Calculated properties

When cubic Fe3Zn in Pm-3m is calculated with revTPSS, the net magnetic moment is 1.8 μB per atom.

We ran r2SCAN on SiPCl in P3m1 and found that its density is 2.21 g/cm³, its energy above competing phases is 16 meV/atom and its cohesive energy is 3.80 eV/atom.

We ran r2SCAN+rVV10 on the (2-12) surface of HgGa4As4Te in P1 and found that its surface energy is 0.7 J/m².

When monoclinic Pd5P8S2 in P2_1/c is calculated with rev-vdW-DF2, the density is 5.36 g/cm³ and the energy above competing phases is 9 meV/atom.

We ran r2SCAN on the (010) surface of MnGe3O8 in Immm and found that its surface energy is 1.1 J/m².

When triclinic Au2Cr3Hf4Si3O24 in P1 is calculated with r2SCAN, the density is 5.15 g/cm³ and the cohesive energy is 6.01 eV/atom.

We ran r2SCAN+U, with independent particles on V8O15F in Pmm2 (gap: HSE06, wavelength: 365, period: 100, width: 30, height: 150) and found that its film's refractive index n at 365 nm is 3.06 and its film's extinction coefficient k at 365 nm is 0.93.

We ran r2SCAN on a (0 1 2) slab of monoclinic LiMg2InSb4 in Pc (remark: perhaps lowered by a distortion) and found that its surface energy is 0.5 J/m².

We ran r2SCAN on Mg3Hf5N8 in R-3m and found that its volume is 11 Å³ per atom.

We ran r2SCAN on cubic Mg4Cu4Sn3Ge in P-43m and found that its least plasma energy over polarisations is 6.57 eV, its ratio of the second-greatest to the greatest of the three principal plasma energies is 1, its share of sunlight that a flat surface absorbs is 31 %, its transmittance of daylight through a film 10 nm thick is 73 %, its plasmonic quality −ε1/ε2 at 633 nm is 1.49 and its reflectance at 633 nm is 61 %.

When hexagonal V3B7 in P6/m is calculated with r2SCAN, the bulk modulus is 274 GPa.

We ran r2SCAN on a (1 0 7) slab of tetragonal Li2Ti3Pd2AuIn3 in I-4m2 (remark: may be polar) and found that its surface energy is 1.7 J/m².

We ran PBEsol on a (0001) slab of trigonal V2Au3N in P-3m1 and found that its surface energy is 1.1 J/m².

When monoclinic Sc10C3Se9 in C2/m (temperature: 300) is calculated with Boltzmann equation in PET-MAD, on a structure that the potential relaxed and DFT didn't, the mean lattice thermal conductivity at 300 K by the Boltzmann equation in a learned potential is 3.44 W/(m K), the lattice thermal conductivity in its best direction at 300 K by the Boltzmann equation in a learned potential is 3.83 W/(m K), the lattice thermal conductivity in its worst direction at 300 K by the Boltzmann equation in a learned potential is 3.10 W/(m K), the ratio of the best direction's lattice thermal conductivity to the worst's at 300 K by the Boltzmann equation in a learned potential is 1.24, the mean lattice thermal conductivity with one isotope of each element at 300 K by the Boltzmann equation in a learned potential is 3.49 W/(m K) and the mean width of the phonons, as a share of their frequency, at 300 K by the Boltzmann equation in a learned potential is 2.10 %.

We ran r2SCAN with the coupling to phonons on cubic Ti3NbN4 in Pm-3m and found that its Sommerfeld coefficient γ in r2SCAN, with any correction for spin-orbit coupling is 17.87 mJ/(mol K²).

We ran HSE06 on monoclinic BaSrScGaO5 in Cc (temperature: 300) and found that its lattice thermal conductivity in HSE06 at 300 K in the best direction is 2.70 W/(m K), its mean lattice thermal conductivity with one isotope of each element at 300 K by the Boltzmann equation in HSE06 is 2.43 W/(m K), its share of the heat-carrying phonons' scattering that is by four-phonon collisions at 300 K by the Boltzmann equation in HSE06 is 9.5 %, its free path beyond which half of the heat is carried at 300 K by the Boltzmann equation in HSE06 is 34.3 nm, its lattice thermal conductivity along a at 300 K by the Boltzmann equation in HSE06 is 2.02 W/(m K) and its lattice thermal conductivity along b at 300 K by the Boltzmann equation in HSE06 is 2.56 W/(m K).

When a (2 1 1) slab of tetragonal CdIn in I4_1/a is calculated with r2SCAN, the work function is 3.9 eV.

When a (1 0 1) slab of tetragonal LiGaSiSe4 in I-4 is calculated with r2SCAN+rVV10 (remark: may be polar), the surface energy is 0.6 J/m².

We ran r2SCAN on ZrTi4Sn3O16 in Pc and found that its density is 5.45 g/cm³, its energy above competing phases is 23 meV/atom and its cohesive energy is 6.13 eV/atom.

When the (10-11) surface of LiLuMo3O8 in P63mc is calculated with r2SCAN (remark: may be polar), the surface energy is 1.8 J/m².

When hexagonal Na2Cu2SeS in P-6m2 is calculated with r2SCAN+rVV10, the net magnetic moment is 0.0 μB per atom.

When orthorhombic CaFeO3 in Pnma is calculated with r2SCAN, the bulk modulus is 162 GPa.

We ran AMSET without the carriers' screening of phonons (r2SCAN's bands fitted to HSE06's, with spin-orbit coupling) on TaCoSi in F-43m (temperature: 600, bands: hse06, carriers: holes, doping: 19) and found that its Seebeck coefficient with 10¹⁹ holes per cm³ at 600 K by AMSET is 469 μV/K, its peak power factor with holes at 600 K by AMSET is 70.1 μW/(cm K²), its peak power factor with holes at 600 K by AMSET along the best axis is 70.1 μW/(cm K²), its ratio of the best axis's peak power factor with holes at 600 K by AMSET to the worst axis's at that doping is 1.0 and its peak figure of merit with holes at 600 K for an assumed lattice is 1.49.

We ran r2SCAN+DMFT at 600 K with J = 0.95 eV and a fixed double counting, paramagnetic, with an assumed rate for phonons on TiVMn3Fe4Si3 in P3m1 (j: 0.95, double counting: fixed, bands: r2scan, kelvin: 600) (remark: with mostly assumed scattering) and found that its paramagnet's resistivity at 600 K by DMFT is 1759 μΩ cm and its paramagnet's Seebeck coefficient at 600 K by DMFT is 62 μV/K.